Simulation summary

Within r2SCAN+U+rVV10, Li5Mn3O8 (space group C2/m) is found to have an average volume per atom of 8.4 Å3/atom. trigonal LiMnCrF6 (space group P312) was studied in r2SCAN meta-GGA, where its net magnetic moment μ equals 0.22 μB/atom. As measured, LiMnCrF6 (phase not stated) has a saturation moment per atom of 0.456 μB (4.2 K).